Calculated properties

We ran PBE0-D3(BJ)//ωB97X-D3(BJ) on the gas-phase dissociative ionization e⁻ + InH(OMe)2 → InH(OMe)⁺ + OCH3 + 2 e⁻ (remark: not checked against measurements) and found that its 0 K thermochemical threshold energy is 9.89 eV.
We ran PBE0-D3(BJ)//ωB97X-D3(BJ) on the gas-phase ion-pair formation e⁻ + GeMeBr2 → GeMeBr⁺ + Br⁻ + e⁻ (remark: not checked against measurements) and found that its 0 K thermochemical threshold energy is 7.48 eV.
When the gas-phase dissociative electron attachment e⁻ + BCl2(NHMe) → BCl2 + NHMe⁻ is calculated with ωB97M-V//ωB97X-D3(BJ) (remark: not checked against measurements), the 0 K thermochemical threshold energy is 5.29 eV.
When the gas-phase ion-pair formation e⁻ + HfEtCl → HfEt⁺ (rearranged) + Cl⁻ + e⁻ is calculated with PBE0-D3(BJ)//ωB97X-D3(BJ) (remark: not checked against measurements; the spin-orbit correction may lower a closed shell slightly too much), the 0 K thermochemical threshold energy is 7.87 eV.
We ran r2SCAN-D4//ωB97X-D3(BJ) on dissociative ionization of gaseous RuH<sub>2</sub>(CO)<sub>4</sub> into RuH(CO)<sub>4</sub> + H⁺ + 2 e⁻ by electron impact (remark: not checked against measurements) and found that its 0 K thermochemical threshold energy is 16.57 eV.
When the gas-phase ion-pair formation e⁻ + Al(hfac) → Al⁺ + hfac⁻ + e⁻ (hfac: hexafluoroacetylacetonato) is calculated with B2GP-PLYP-D3(BJ)//ωB97X-D3(BJ) (remark: not checked against measurements), the 0 K thermochemical threshold energy is 7.13 eV.
When the gas-phase dissociative electron attachment e⁻ + GeMeBr3 → GeMeBr2⁻ + Br is calculated with ωB97M-V//ωB97X-D3(BJ) (remark: not checked against measurements), the 0 K thermochemical threshold energy is 0.25 eV.
When the gas-phase ion-pair formation e⁻ + B(vinyl) → B⁺ + C2H3⁻ + e⁻ is calculated with CCSD(T)//ωB97X-D3(BJ) (remark: not checked against measurements), the 0 K thermochemical threshold energy is 11.78 eV.
When the gas-phase dissociative electron attachment e⁻ + Ga(allyl)Me → Ga(allyl)⁻ (rearranged) + CH3 is calculated with B2GP-PLYP-D3(BJ)//ωB97X-D3(BJ) (remark: not checked against measurements), the 0 K thermochemical threshold energy is 1.16 eV.
We ran ωB97M-V//ωB97X-D3(BJ) on the production of OH⁻ plus MoO by dissociative attachment of a free electron to vapor-phase MoO(OH) (remark: not checked against measurements) and found that its 0 K thermochemical threshold energy is 3.25 eV.
When the gas-phase ion-pair formation e⁻ + NiBr(NH2) → NiBr⁺ + NH2⁻ + e⁻ is calculated with B2GP-PLYP-D3(BJ)//ωB97X-D3(BJ) (remark: not checked against measurements; a ground state's spin is unsure), the 0 K thermochemical threshold energy is 11.41 eV.
When the gas-phase dissociative electron attachment e⁻ + Hf(MeCp)2Me → Hf(MeCp)2 + CH3⁻ is calculated with ωB97M-V//ωB97X-D3(BJ) (remark: not checked against measurements; a ground state's spin is unsure), the 0 K thermochemical threshold energy is 3.32 eV.
When the gas-phase ion-pair dissociation e⁻ + MoOClBr → MoOCl⁺ + Br⁻ + e⁻ is calculated with r2SCAN-D4//ωB97X-D3(BJ) (remark: not checked against measurements), the 0 K thermochemical threshold energy is 8.90 eV.
We ran B2GP-PLYP-D3(BJ)//ωB97X-D3(BJ) on the loss of F⁻ from CHF<sub>2</sub>CN on gas-phase electron attachment to leave neutral CHFCN (parent molecule: difluoroacetonitrile) (remark: not checked against measurements) and found that its 0 K thermochemical threshold energy is 1.14 eV.
When the gas-phase dissociative electron attachment e⁻ + Sn(NMe2)2 → Sn(NMe2)⁻ + NMe2 is calculated with ωB97M-V//ωB97X-D3(BJ) (remark: not checked against measurements), the 0 K thermochemical threshold energy is 1.89 eV.
When the gas-phase DEA pathway of BH(OH)<sub>2</sub> with BH(OH)⁻ as the ionic fragment and OH as the neutral fragment is calculated with B2GP-PLYP-D3(BJ)//ωB97X-D3(BJ) (remark: not checked against measurements), the 0 K thermochemical threshold energy is 6.36 eV.
When the loss of H⁻ from SiH<sub>2</sub>(NCO) on gas-phase electron attachment to leave neutral SiH(NCO) is calculated with CCSD(T)//ωB97X-D3(BJ) (remark: not checked against measurements), the 0 K thermochemical threshold energy is 1.79 eV.
We ran r2SCAN-D4//ωB97X-D3(BJ) on the gas-phase DI channel e⁻ + HfCl<sub>2</sub> → 2e⁻ + HfCl⁺ + Cl (remark: not checked against measurements) and found that its 0 K thermochemical threshold energy is 12.23 eV.
When the gas-phase dissociative ionization e⁻ + Mg(EtCp)2 → Mg(EtCp)⁺ + EtCp + 2 e⁻ is calculated with r2SCAN-D4//ωB97X-D3(BJ) (remark: not checked against measurements), the 0 K thermochemical threshold energy is 9.68 eV.
When the gas-phase dissociative ionization e⁻ + In(hfac) → In + hfac⁺ (rearranged) + 2 e⁻ (hfac: hexafluoroacetylacetonato) is calculated with ωB97M-V//ωB97X-D3(BJ) (remark: not checked against measurements), the 0 K thermochemical threshold energy is 14.22 eV.
When the gas-phase dipolar dissociation e⁻ + Pt(CO)<sub>3</sub>(PH<sub>3</sub>) → Pt(CO)<sub>2</sub>(PH<sub>3</sub>)⁻ + CO⁺ + e⁻ is calculated with ωB97M-V//ωB97X-D3(BJ) (remark: not checked against measurements), the 0 K thermochemical threshold energy is 14.26 eV.
We ran r2SCAN-D4//ωB97X-D3(BJ) on the gas-phase dissociative electron attachment e⁻ + Htfac → CH3C(O)CHCCF3 + OH⁻ (parent molecule: trifluoroacetylacetone (enol)) (remark: not checked against measurements) and found that its 0 K thermochemical threshold energy is 3.42 eV.
We ran r2SCAN-D4//ωB97X-D3(BJ) on the gas-phase dissociative ionization e⁻ + Nb(OEt)4 → Nb(OEt)3 + OEt⁺ (rearranged) + 2 e⁻ (remark: not checked against measurements) and found that its 0 K thermochemical threshold energy is 10.38 eV.
We ran ωB97M-V//ωB97X-D3(BJ) on the dissociative attachment process e + MoHCl<sub>2</sub> → H + MoCl<sub>2</sub>⁻ in the gas phase (remark: not checked against measurements) and found that its 0 K thermochemical threshold energy is 0.11 eV.
When the gas-phase dissociative electron attachment e⁻ + BCl2(O2CH) → BCl2⁻ + O2CH is calculated with ωB97M-V//ωB97X-D3(BJ) (remark: not checked against measurements), the 0 K thermochemical threshold energy is 4.28 eV.
We ran B2GP-PLYP-D3(BJ)//ωB97X-D3(BJ) on the gas-phase ion-pair formation e⁻ + HfI(NMe2)2 → Hf(NMe2)2⁺ + I⁻ + e⁻ (remark: not checked against measurements) and found that its 0 K thermochemical threshold energy is 6.64 eV.
When the gas-phase dissociative electron attachment e⁻ + Mo(tBu)Cl5 → MoCl5 + tBu⁻ is calculated with B2GP-PLYP-D3(BJ)//ωB97X-D3(BJ) (remark: not checked against measurements; the neutral has a lower form), the 0 K thermochemical threshold energy is 0.64 eV.
We ran r2SCAN-D4//ωB97X-D3(BJ) on the gas-phase dissociative ionization e⁻ + Rh(MeCp)(C2H4)2 → Rh(MeCp)(C2H4)⁺ + C2H4 + 2 e⁻ (remark: not checked against measurements) and found that its 0 K thermochemical threshold energy is 8.22 eV.
We ran ωB97M-V//ωB97X-D3(BJ) on the gas-phase dissociative ionization e⁻ + ReMe3 → ReMe2 + CH3⁺ + 2 e⁻ (remark: not checked against measurements) and found that its 0 K thermochemical threshold energy is 12.27 eV.
We ran r2SCAN-D4//ωB97X-D3(BJ) on the gas-phase ion-pair formation e⁻ + Ir(hfac)(CO)2 → Ir(CO)2⁺ + hfac⁻ + e⁻ (hfac: hexafluoroacetylacetonato) (remark: not checked against measurements; a ground state's spin is unsure) and found that its 0 K thermochemical threshold energy is 9.35 eV.
When the gas-phase ion-pair formation e⁻ + MoCl3(NCMe) → MoCl2(NCMe)⁺ (rearranged) + Cl⁻ + e⁻ (NCMe: acetonitrile) is calculated with B2GP-PLYP-D3(BJ)//ωB97X-D3(BJ) (remark: not checked against measurements), the 0 K thermochemical threshold energy is 6.98 eV.
When the gas-phase DI channel e⁻ + HfCl<sub>4</sub>(AsH<sub>3</sub>) → 2e⁻ + HfCl<sub>3</sub>(AsH<sub>3</sub>)⁺ + Cl is calculated with ωB97M-V//ωB97X-D3(BJ) (remark: not checked against measurements), the 0 K thermochemical threshold energy is 11.25 eV.